Computed values

Q: What does DFT-PBEsol give for tetragonal MgGa2GeN4 [I-4] (+3% biaxial strain in the (110) plane)?
A: The atomic volume is 12.1 Å^3/atom.

Task: estimate the DFT-PBE result for monoclinic Ti3SiO8 [C2/m] (remark: doubtful).
Answer: calculated bandgap 1.50 eV